First-principles data

Task: estimate the LDA result for WTi2O6 (space group P-31m).
Answer: net moment 0.14 μB/atom

Task: estimate the HSE06 result for Fe2RuSn3 (space group Imma).
Answer: net moment 0.98 μB/atom

Task: estimate the r²SCAN result for Fe2AlB2(1 0 1) (space group P4/mbm) (film thickness 8.8 Å).
Answer: net moment 0.60 μB/atom

Q: What does GGA-PBEsol give for Nb2Co3Sn(10-10) (space group P63/mmc) (film thickness 4.3 Å)?
A: The net moment is 0.20 μB/atom.

Q: What does HSE06 give for Co3Pt4Cu(1 1 0) (space group P4/mmm) (film thickness 7.6 Å) (remark: doubtful: the cells may be in different spin or electronic states, so their differences needn't come from the stated change)?
A: The net moment is 1.07 μB/atom.

Q: What does r²SCAN give for the (101) surface of BaMn2Ge2 (space group I4/mmm) (3.8 Å film)?
A: The net moment is 1.60 μB/atom.

Task: estimate the GGA-PBEsol result for L12 TmIn3.
Answer: net moment 0.30 μB/atom

Task: estimate the HSE06 result for YFeGe2 (space group R-3m) (remark: not the ground state).
Answer: net moment 0.47 μB/atom

Task: estimate the HSE03 result for BaMnFeAs2(1 0 0) (space group I-4m2) (film thickness 7.9 Å) (remark: doubtful).
Answer: net moment 1.58 μB/atom

Task: estimate the HSE06 result for the (111) surface of VPd3 (space group Pm-3m) (8.9 Å film).
Answer: net moment 0.57 μB/atom

Q: What does HSE06 give for Y2FeC2 (space group C2/m)?
A: The net moment is 0.40 μB/atom.

Task: estimate the BEEF-vdW result for a (110)-cut slab of MnPtCuAl (~11 Å thick, outermost Al replaced by In).
Answer: net moment 0.98 μB/atom

Task: estimate the HSE06 result for CsVAsPS7 (space group P1).
Answer: net moment 0.18 μB/atom

Q: What does GGA-PBEsol give for Co3Ni(11-20) (space group R-3m) (film thickness 3.7 Å)?
A: The net moment is 1.54 μB/atom.

Q: What does GGA-PBEsol give for NpN (space group Fm-3m)?
A: The net moment is 1.40 μB/atom.
As measured, it has a saturation moment per atom of 0.7 μB (NaCl type, extrapolated to 0 K).

Task: estimate the GGA-PBEsol result for LaCoPoO6(11-20) (space group P312) (film thickness 10.4 Å).
Answer: net moment 0.11 μB/atom